Simulation summary

Crystal & Case & Method & Remark & Intrinsic coercive field from the path's steepest slope (forward) [MV/cm] & Intrinsic coercive field from the path's steepest slope (backward) [MV/cm] \\
\hline
polar orthorhombic (Pca2_1) ZrO$_2$, Al on 3.12% of cation sites, Gd on 3.12% of cation sites, compensating O vacancies on 1.56% of O sites & zero stress, single Zr$_{30}$AlGdO$_{63}$ SQS, homogeneous polarization switching via Pbcm, O ions crossing the cation planes & r2SCAN meta-GGA & the same calculation in r2SCAN+rVV10 missed its lab check; real films switch at far lower fields & 12.7 & 12.4 \\